Computed values

Within PBEsol ΔSCF on r2SCAN+rVV10 geometries, an N atom (bonded to 2 C and Zr; one of 3 alike) of intact adsorbed Zr(NEtMe)4 on dried amorphous SiO2, with strained, exposed Si and 1.4 free OH per nm² (coverage 0.69 per nm²) (remark: not checked against measurements; one small patch, and a learned potential made the glass; the surface is metastable, as it has a lower form; at best metastable, as a reacted form is lower) is found to have a N 1s binding energy minus that of N bonded to 2 C and Zr in gas-phase Zr(NEtMe)4 of 0.56 eV.

An N atom (bonded to 3 H, and to Al of the surface; donating 3 H bonds to F) of intact adsorbed NH3 on (0001)-oriented AlN with three-quarters of a monolayer of fluorine atoms, referenced to the topmost aluminum layer (coverage 1.00 per nm²) was studied in PBEsol ΔSCF on r2SCAN+rVV10 geometries (remark: not checked against measurements; the slab has an unscreened polarization field; a bond of the surface opens), where its shift in N 1s core ionisation energy relative to nitrogen attached to 3 H in NH3 gas equals 0.84 eV.

An N atom (bonded to H and 2 C, and to Ga of the surface; donating an H bond to N) of intact adsorbed HNMe2 on bare GaN(10-10) (coverage 1.01 per nm²) was studied in PBEsol ΔSCF on r2SCAN+rVV10 geometries (remark: not checked against measurements), where its core-level N 1s binding-energy shift relative to N bonded to H and 2 C in gaseous HNMe2 equals 0.43 eV.

An N atom (in C6H20N4Ta; bonded to 2 C and Ta; one of 3 alike) of the adsorbed product of the step N-Ta(NMe2)4* + NH3 → N-Ta(NH2)(NMe2)3* + HNMe2 (earlier: Ta(NMe2)5 binds at N-H and loses NMe2 as HNMe2) on β-Si3N4 (0001) facet functionalized with NH2 at 6.0/nm² and NH at 6.0/nm² (coverage 0.67 per nm²) was studied in r2SCAN ΔSCF on r2SCAN+rVV10 geometries (remark: not checked against measurements; the product may have lower forms), where its N 1s BE shift, ref. N bonded to 2 C and Ta in gaseous Ta(NMe2)5, averaged over 5 such atoms equals -0.91 eV, its ground-state (initial-state) contribution to the N 1s binding-energy shift relative to N bonded to 2 C and Ta in gaseous Ta(NMe2)5, averaged over 5 such atoms equals -0.14 eV and its screening part of the nitrogen 1s chemical shift, ref. N bound to 2 C and Ta in gaseous PDMAT, averaged over 5 such atoms equals -0.77 eV.